1. Hf3Sn2S8 (space group C2/m): DFT (r2SCAN) mean Hf Bader volume 12.3 Å3, mean Sn Bader volume 25.4 Å3, mean S Bader volume 29.5 Å3
2. PaHIBr (space group R3m): r2SCAN+rVV10 mean Pa Bader volume 21.0 Å3, mean H Bader volume 7.0 Å3, mean I Bader volume 39.4 Å3, mean Br Bader volume 33.7 Å3
3. LaCo3Cu2 (space group P6/mmm): DFT (r2SCAN) mean La Bader volume 19.8 Å3, mean Co Bader volume 14.3 Å3, mean Cu Bader volume 13.3 Å3
4. Zr2Rh5Si3 (space group Cmc2_1): DFT (r2SCAN) mean Zr Bader volume 12.8 Å3, mean Rh Bader volume 17.6 Å3, mean Si Bader volume 11.8 Å3